Computed values

- clean NiSi(010) (Pnma setting, b the shortest axis), Cl atom (bonded to Si of the surface) of adsorbed atomic Cl, surface concentration Γ = 0.89 nm⁻²: RPBE ΔSCF on r2SCAN+rVV10 geometries (remark: not checked against measurements; the thin slab distorts; the surface is metastable, as it has a lower form) core-level Cl 2p3/2 binding-energy shift (relative to Cl bonded to H in gaseous HCl, after adding the adsorbate-free surface's work function) -4.18 eV
- amorphous SiO2 surface at a coverage of 4.1 OH per nm², Cl atom (bonded to Mo; one of 4 alike) of intact adsorbed MoOCl4, surface concentration Γ = 0.69 nm⁻²: HSE06 ΔSCF on r2SCAN+rVV10 geometries (remark: not checked against measurements; one small patch, and a learned potential made the glass; the surface is metastable, as it has a lower form) core-level Cl 2p3/2 binding-energy shift (relative to Cl bonded to Mo in gaseous MoOCl4) -1.01 eV
- pristine Ru(0001), Cl atom (bonded to Si, and to Ru of the surface; one of 3 alike) of intact adsorbed SiHCl3, surface concentration Γ = 0.99 nm⁻²: r2SCAN ΔSCF on r2SCAN+rVV10 geometries (remark: not checked against measurements; at best metastable, as a reacted form is lower) core-level Cl 2p3/2 binding-energy shift (relative to Cl bonded to Si in gaseous SiHCl3, after adding the adsorbate-free surface's work function) -0.77 eV, initial-state part of the Cl 2p3/2 shift (relative to Cl bonded to Si in gaseous SiHCl3, after adding the adsorbate-free surface's work function) 1.92 eV, final-state (screening) part of the Cl 2p3/2 shift (relative to Cl bonded to Si in gaseous SiHCl3, after adding the adsorbate-free surface's work function) -2.69 eV
- hydroxylated monoclinic HfO2(-111), with 2.3 terminal OH and 2.3 bridging OH per nm², Cl atom (in ClOS; bonded to S, and to Hf of the surface) of reacted SOCl2 (split into ClOS (on Hf and O) and Cl (on Hf)), coverage 0.76 per nm²: r2SCAN ΔSCF on r2SCAN+rVV10 geometries (remark: not checked against measurements; other products may be lower) core-level Cl 2p3/2 binding-energy shift (relative to Cl bonded to S in gaseous SOCl2) -2.20 eV, initial-state part of the Cl 2p3/2 shift (relative to Cl bonded to S in gaseous SOCl2) -0.63 eV, final-state (screening) part of the Cl 2p3/2 shift (relative to Cl bonded to S in gaseous SOCl2) -1.57 eV
- pristine Ir(111), Cl atom (bonded to Mo) of intact adsorbed MoCl5, surface concentration Γ = 0.98 nm⁻²: RPBE ΔSCF on r2SCAN+rVV10 geometries (remark: not checked against measurements; may be in another magnetic state; a charge-transfer final state, so the main line may lie higher) core-level Cl 2p3/2 binding-energy shift (relative to Cl bonded to H in gaseous HCl, after adding the adsorbate-free surface's work function) -4.73 eV
- clean RuAl(110), Cl atom (bonded to Si, and to Ru of the surface; one of 2 alike) of intact adsorbed SiCl4, surface concentration Γ = 1.00 nm⁻²: r2SCAN ΔSCF on r2SCAN+rVV10 geometries (remark: not checked against measurements; at best metastable, as a reacted form is lower) core-level Cl 2p3/2 binding-energy shift (relative to Cl bonded to Si in gaseous SiCl4, after adding the adsorbate-free surface's work function) -1.24 eV, initial-state part of the Cl 2p3/2 shift (relative to Cl bonded to Si in gaseous SiCl4, after adding the adsorbate-free surface's work function) 1.27 eV, final-state (screening) part of the Cl 2p3/2 shift (relative to Cl bonded to Si in gaseous SiCl4, after adding the adsorbate-free surface's work function) -2.51 eV
- bare α-Al2O3(0001), Cl atom (bonded to Al of the surface) of reacted SiHCl3 (split into Cl2HSi (on Al and O) and Cl (on Al)), coverage 0.73 per nm²: PBEsol ΔSCF on r2SCAN+rVV10 geometries (remark: not checked against measurements; other products may be lower) core-level Cl 2p3/2 binding-energy shift (relative to Cl bonded to Si in gaseous SiHCl3) -3.01 eV
- pristine Mo(110), Cl atom (in BCl2; bonded to B, and to 2 Mo of the surface) of the adsorbed product of the step BCl3 → BCl2* + Cl*, surface concentration Γ = 0.89 nm⁻²: r2SCAN ΔSCF on r2SCAN+rVV10 geometries (remark: not checked against measurements; the product may have lower forms) core-level Cl 2p3/2 binding-energy shift (relative to Cl bonded to B in gaseous BCl3, after adding the adsorbate-free surface's work function) -2.34 eV, initial-state part of the Cl 2p3/2 shift (relative to Cl bonded to B in gaseous BCl3, after adding the adsorbate-free surface's work function) 1.05 eV, final-state (screening) part of the Cl 2p3/2 shift (relative to Cl bonded to B in gaseous BCl3, after adding the adsorbate-free surface's work function) -3.39 eV
- bare amorphous InGaZnO4, Cl atom (bonded to Ta; Cl-Ta 2.32 Å) of intact adsorbed TaCl5, coverage 0.86 per nm²: PBEsol ΔSCF on r2SCAN+rVV10 geometries (remark: not checked against measurements; one small patch, and a learned potential made the glass; partly dissociated, with a bond stretched by over 18%; a bond of the surface opens) core-level Cl 2p3/2 binding-energy shift (relative to Cl bonded to Ta in gaseous TaCl5, 2.27 Å from its heavy neighbour) -1.75 eV
- NH2- and H-passivated Si(100)-2×1 (one of each per dimer, NH2 lining one side of the row and H the other), Cl atom (bonded to Hf; one of 4 alike) of intact adsorbed HfCl4, surface concentration Γ = 0.85 nm⁻²: PBEsol ΔSCF on r2SCAN+rVV10 geometries (remark: not checked against measurements) core-level Cl 2p3/2 binding-energy shift (relative to Cl bonded to Hf in gaseous HfCl4) -3.41 eV
- bare C54-TiSi2(001), Cl atom (in AlCl3; bonded to Al, and to Ti of the surface; one of 3 alike) of reacted AlCl3 (inserted into a surface bond), coverage 0.64 per nm²: RPBE ΔSCF on r2SCAN+rVV10 geometries (remark: not checked against measurements; the thin slab distorts; the surface is metastable, as it has a lower form; other products may be lower) core-level Cl 2p3/2 binding-energy shift (relative to Cl bonded to Al in gaseous AlCl3, after adding the adsorbate-free surface's work function) -3.38 eV
- pristine Rh(111), Cl atom (in Cl3Si; bonded to Si) of reacted SiCl4 (split into Cl3Si (on Rh) and Cl (on Rh)), surface concentration Γ = 1.01 nm⁻²: RPBE ΔSCF on r2SCAN+rVV10 geometries (remark: not checked against measurements; other products may be lower) core-level Cl 2p3/2 binding-energy shift (relative to Cl bonded to Si in gaseous SiCl4, after adding the adsorbate-free surface's work function) -2.50 eV
- pristine Cu(111), Cl atom (bonded to Si; one of 2 alike) of intact adsorbed SiCl2, surface concentration Γ = 1.14 nm⁻²: PBEsol ΔSCF on r2SCAN+rVV10 geometries (remark: not checked against measurements; at best metastable, as a reacted form is lower) core-level Cl 2p3/2 binding-energy shift (relative to Cl bonded to Si in gaseous SiCl2, after adding the adsorbate-free surface's work function) -2.38 eV